Computed values

## ScPd₆Cu (P4/mmm)
DFT-r2SCAN results
L*: 79
color coordinate a*: -3
CIELAB b*: -7
CIE 1976 a,b chroma: 8

## La₂Rh₅Cu₂Sb (P4/mbm)
DFT-r2SCAN results
L*: 77
color coordinate a*: -2
CIELAB b*: 3
CIE 1976 a,b chroma: 4